r²SCAN with HSE06 band edges + a polaron self-interaction correction predicts that silicon in an interstitial position in B-niobium pentoxide (C2/c) (remark: a lower state may be missing; the host's gap is unsure) has a transition level above valence band (+4/+3) of 3.17 eV and a transition level below conduction band (+4/+3) of 0.89 eV.
r²SCAN+rVV10 gives a free-standing (011) film of 8 cation layers cut from polar orthorhombic (Pca21) HfO2 (polar axis c, with 1 × (F⁻ added on the positive face and O replaced by F on the negative face) per 37 Å² cell) (remark: not checked against measurements) a mean bond length in cation layer 7 (counted from the polarization's positive face) of 2.133 Å and a mean bond length in cation layer 8 (counted from the polarization's positive face) of 2.073 Å.